{"compound": "the gas-phase reaction Rh(acac)(cod) → Rh(cod) + acac", "system": "acac: acetylacetonato, cod: 1,5-cyclooctadiene", "method": "CCSD(T)//PBE0-D3(BJ)", "remark": "not checked against measurements", "DH_298 (bond dissociation enthalpy) [kJ/mol]": 435.0}
{"compound": "Ge3≡Ge• dangling bond near the GeO2/Ge(001) interface", "system": "0.9 Å into the Ge from interface 1, total charge 0, reaction: Ge• + HF → Ge-F + H", "method": "r²SCAN+rVV10", "remark": "one path at one site in one model; a route with other bond changes is lower; may include a change elsewhere in the stack; the end is hardly a minimum; not checked against measurements", "reverse energy barrier [eV]": 0.01}
{"compound": "the gas-phase dissociative ionization e⁻ + ZrOCl2 → ZrCl2⁺ + O + 2 e⁻", "method": "ωB97M-V//ωB97X-D3(BJ)", "remark": "not checked against measurements", "thermodynamic threshold energy at 0 K [eV]": 14.75}
{"compound": "monoclinic IGZO (InGaZnO4)", "space_group": "#10", "system": "Zn–Zn complex (Zn(Ga)–Zn(Ga)), Ga and Zn ordered in rows, charge -1, spin 1/2, about Cs symmetry, nucleus: In with 6 O at 2.16 to 2.21 Å, 3.28 Å from the atom with the most spin", "method": "PBEsol on HSE06 geometries", "quadrupolar coupling constant CQ of ¹¹⁵In [MHz]": 147, "Voronoi atomic spin population ρ [electrons]": -0.001}
{"compound": "CH2-bridged OSG (SiCOH) with CH2 at 25% of the bridging sites (modeled as Si32C16O48H32)", "system": "one Cl2 molecule, site: bottleneck of one cell, ring atoms: 8 Si, 1 C, 7 O, center to nearest atom of undisturbed glass: 1.45 Å, closest contact: Cl–H 2.40 Å", "method": "transition-state theory on r²SCAN+rVV10", "remark": "not checked against measurements; the glass is a bond-switching model; for the intact gas, which may also react with the glass; uncertain by an order of magnitude or more; a real film may be far more permeable", "log₁₀[P/(mol m⁻¹ s⁻¹ Pa⁻¹)] (that cell, dilute gas, 200 °C)": -24.4, "log₁₀[P/(mol m⁻¹ s⁻¹ Pa⁻¹)] (that cell, dilute gas, 400 °C)": -21.8}
{"compound": "α-cristobalite SiO2(101) with 4.9 single silanols per nm²", "system": "reaction O-AlMe2* + H2O → O-AlMe(OH)* + CH4 (co-reactant's ligand exchange; following O-H* + AlMe3 → O-AlMe2* + CH4; the grafted Al is bonded to one O and one OH of the surface), 1.63 nm² cell", "method": "transition-state theory on r²SCAN+rVV10", "remark": "this method missed its lab check on barriers", "log10 of the rate in s⁻¹ per unoccupied site for gas-phase reactant at 1 Torr crossing the barrier at 200 °C": 4.9, "log10 of the rate in s⁻¹ per unoccupied site for gas-phase reactant at 1 Torr crossing the barrier at 300 °C": 4.4, "log10 of the rate in s⁻¹ per unoccupied site for gas-phase reactant at 1 Torr crossing the barrier at 400 °C": 4.0, "lg(k/s⁻¹), adsorbed state → TS, at 100 °C": 3.8, "lg(k/s⁻¹), adsorbed state → TS, at 200 °C": 5.4, "lg(k/s⁻¹), adsorbed state → TS, at 300 °C": 6.4}
{"compound": "amorphous solid Ta45Al30C25", "system": "from a melt-quench simulation", "method": "r²SCAN on PBEsol geometries", "remark": "some light atoms bonded to each other; a learned potential made the glass", "approximate Ta share of the PDOS at EF [%]": 89, "approximate Al share of the PDOS at EF [%]": 5, "approximate C share of the PDOS at EF [%]": 6}
{"compound": "non-crystalline Al2O3 with 7.2 surface OH groups per square nanometer", "system": "reaction O-H* + Ru(tmm)(CO)3 → O-Ru(CO)3(tmm·H)* (Ru(tmm)(CO)3 = tricarbonyl(trimethylenemethane)ruthenium) at a full inhibitor layer of butylphosphonic acid (bound by BuPO3H2 + OH* → PC4H10O3* + H2O; 5.4 per nm²), 1.11 nm² supercell", "method": "optB88-vdW//r²SCAN+rVV10", "remark": "not checked against measurements; a structure isn't fully relaxed; from a constrained structure, not a true saddle; one patch of a glass that a learned potential made; the reference layer relaxed to a lower form; the slab has a lower form", "apparent activation energy relative to the separated reactants [eV]": 13.25, "activation barrier relative to the adsorbed state [eV]": 14.00, "ΔE‡ shift of the TS level by the inhibitor (inhibited − uninhibited, best site on each) [eV]": 12.86}
{"compound": "Ru interstitial in a-HfSiO4", "system": "+2 charge state, Fermi level at the middle of the gap, averaged over supercells using the most stable site in each", "method": "PBEsol on r²SCAN geometries", "remark": "not checked against measurements; a learned potential made the glass; this method may prefer other sites", "solution energy referenced to bulk Ru [eV]": 4.05, "E_sol (ref. free Ru atom) [eV]": -3.71}
{"compound": "hydrogen ingress at the (111) face of copper", "system": "H coverage 9.9 nm⁻² (5 per cell), least strongly bound atom, lowest-energy subsurface site at depth ≤ 2.15 Å → lowest-energy site at depth 2.15–4.3 Å, others stay on the surface", "method": "r²SCAN+rVV10 on rescaled rev-vdW-DF2 geometries", "remark": "not checked against measurements", "overall barrier height excluding zero-point energy [eV]": 0.38}
{"compound": "hexagonal gallium(III) nitride", "system": "substitutional Cu on the Ga site (Cu(Ga)), μ_tot(q = -1) = 1 μB, μ_tot(q = -2) = 0 μB", "method": "DFT-r2SCAN", "remark": "this method missed its lab check", "(−/2−) thermodynamic transition level above the valence band edge [eV]": 2.29, "(−/2−) thermodynamic transition level below the conduction band edge [eV]": 0.07}
{"compound": "Me-amd* + SiI3* formation from SiI3N(C(CH3)(NCH3))(CH3)* on (111)-oriented, Si-terminated NiSi2", "system": "Me-amd: N,N'-dimethylacetamidinate", "method": "harmonic transition-state theory on r²SCAN+rVV10//rev-vdW-DF2", "remark": "the same calculation in rev-vdW-DF2 missed its lab check on barriers; a lower, chelated state may have been missed; only an estimate, as no saddle converged", "log10 kf(200 °C) in s⁻¹": 12.6, "log10 kf(300 °C) in s⁻¹": 12.9, "log10 kf(400 °C) in s⁻¹": 13.1}
{"compound": "tetragonal tungsten disilicide (WSi2)", "space_group": "#139", "system": "Mo dissolved, element-rich limits at μi = μi(pure element) or where a vacancy formation energy reaches zero, other compounds neglected", "method": "optB86b-vdW on r²SCAN geometries", "remark": "not checked against measurements; may not be converged with the cell's size; this route is in doubt", "W-rich equilibrium activation enthalpy of interstitial diffusion, with its most stable site as the zero of energy [eV]": 9.54, "Si-rich equilibrium activation enthalpy of interstitial diffusion, with its most stable site as the zero of energy [eV]": 10.46}
{"compound": "the gas-phase ion-pair formation e⁻ + BMe2(CH2tBu) → BMe(CH2tBu)⁺ + CH3⁻ + e⁻", "method": "ωB97M-V//ωB97X-D3(BJ)", "remark": "not checked against measurements", "thermodynamic threshold energy at 0 K [eV]": 9.94}
{"compound": "Al at the Σ11 (113)[1-10] symmetric tilt grain boundary in fcc Rh", "system": "substituting for Rh 1.3 Å from the boundary plane, one solute atom per 0.84 nm²", "method": "DFT-r2SCAN", "remark": "this method missed its lab check", "E_seg vs. substitutional solute in bulk Rh (E_seg < 0: segregation favored) [eV]": -0.10}
{"compound": "aqueous-phase [LaF3(H2O)5]", "system": "singlet complex with a dodecahedral structure", "method": "B3LYP-D4/C-PCM with 12 explicit outer waters", "La–F bond length (avg.) [Å]": 2.426, "La–water bond distance (avg.) [Å]": 2.689, "number of H-bonds donated by the solute to the outer waters": 8, "number of H-bonds accepted from outer-shell waters": 8}
{"compound": "Nb", "space_group": "Im-3m", "system": "free-standing 1.73 nm diameter [111] nanowire, 37 atoms per repeat, 300 K, current along the wire", "method": "RPBE on rescaled r²SCAN geometries", "remark": "not checked against measurements; functionals differ widely on its moments; its moments gain little, and may vanish with more k-points; the k-mesh may miscount a channel", "Sharvin conductance [G₀]": 25.8, "ballistic electrical conductance divided by cross-section area [×10¹⁵ S/m²]": 0.839, "conductance per unit cross section relative to bulk in the ballistic limit": 0.457, "ratio of electrical conductivity to that of the bulk for a common constant relaxation time": 0.268}
{"compound": "Si0.5Ge0.5(100)-(2×1) slab with every dimer atom bonded to a single H", "system": "etch step H(g) → H (on its neighbour Si), with the surface's Ge-Si parted (the first reaction of H• near the Ge-Si back bond of (*Si)2(*SiH)GeH), at a site where one Si atom starts bonded to Si at 2.35, Ge at 2.38, Ge at 2.40, Ge at 2.41 Å, 1.22 nm² cell", "method": "r²SCAN+rVV10", "remark": "this method missed its lab check on barriers; another bond may react more easily; no saddle was found; one random arrangement of the alloy; semilocal DFT tends to lower or remove radicals' barriers", "activation barrier from the start of the path [eV]": 0.00}
{"compound": "barium-doped Hf0.5Zr0.5O2, monoclinic P21/c polymorph, 3.12% cation-site substitution, 1.56% of O sites vacant as compensation", "system": "epitaxially strained to the (001) plane of the polar phase at -1% biaxial strain, in its own lowest-energy orientation, single Zr16Hf15BaO63 SQS", "method": "r²SCAN+rVV10", "remark": "not checked against measurements", "mean static dielectric constant at fixed strain": 18.3, "zero-frequency out-of-plane permittivity, strain-clamped, with the long axis along the film normal and an in-plane twofold axis": 15.9, "one third of the trace of the optical dielectric tensor": 4.76, "lowest eigenvalue of the clamped static dielectric tensor": 15.4, "second-largest principal static permittivity at constant strain": 19.7, "largest eigenvalue of the static dielectric tensor at fixed strain": 20.0}
{"compound": "baddeleyite-type hafnium dioxide", "system": "native Hf interstitial (Hf(i)), charge +3, spin 1/2, about C1 symmetry, nucleus: O with 4 Hf at 2.04 to 2.22 Å, 2.04 Å from the atom with the most spin", "method": "r²SCAN on HSE06 geometries", "remark": "in a test radical the isotropic part was over 25% off the all-electron value", "isotropic hyperfine interaction with the oxygen-17 nucleus [MHz]": -2.73, "anisotropic ¹⁷O hyperfine coupling constant b (A∥ = a + 2b) [MHz]": -3.83}
{"compound": "reaction Ti(N(CH3)2)2Cp(NH)* → Ti(N(CH3)2)2CpN* + H* on N/Ti-terminated TiN(100)", "method": "rev-vdW-DF2", "length of the breaking N-H bond in the transition state [Å]": 1.45, "magnitude of the TS imaginary frequency with the slab atoms held fixed [1/cm]": 1242, "net Bader charge on the adsorbate in the activated complex [e]": -0.75, "ΔZPE‡ (forward) [eV]": -0.08}
{"compound": "a-In–Ga–Zn–O with cation ratio In:Ga:Zn = 1:2:1", "system": "O atom (bonded to 2 In and 1 Ga; 3.76 Å from the defect) at an O vacancy holding one H (charge +1; as H on metal; the missing O was bonded to 1 In, 1 Ga and 1 Zn; nearest metals Ga at 1.8 Å, In at 2.1 Å, Zn at 2.5 Å, Ga at 2.8 Å and Zn at 3.4 Å)", "method": "DFT-r2SCAN", "remark": "not checked against measurements; a learned potential made the glass; without the cell's charged background, about 0.2 eV higher per unit of positive charge; with the core hole its sign may differ", "initial-state O 1s core-level binding energy shift relative to the O average in the defect-free film [eV]": 0.32, "defect-induced initial-state shift in the O 1s binding energy of the same atom [eV]": 0.01}
{"compound": "a-In–Ga–Zn–O with cation ratio In:Ga:Zn = 1:1:2", "system": "In atom (neighbours O at 2.04, 2.12, 2.20 and 2.27 Å; nearest metal Zn at 2.99 Å; 2.3 Å from the defect) with the most spin in its sphere at an O vacancy (charge +1; the missing O was bonded to 1 In and 2 Zn; nearest metals Zn at 2.0 Å, Zn at 2.3 Å, In at 2.3 Å, Ga at 3.3 Å and Ga at 3.5 Å)", "method": "DFT-r2SCAN", "remark": "a learned potential made the glass; it may ionize in a larger cell; this form is never the stable one in HSE06", "local s spin magnetization inside the PAW sphere [electrons]": 0.072, "α minus β p-electron population in the atom's PAW sphere [electrons]": 0.033, "nd↑ − nd↓ in the atom's PAW sphere [electrons]": 0.006}
{"compound": "cristobalite-like germanium diselenide", "space_group": "#122", "system": "substitutional vanadium on the Ge site", "method": "DD-RSH-CAM", "remark": "a charge may not be stable; a further charge may be stable; this method missed its lab check", "q_min (lowest stable charge state) [e]": -3}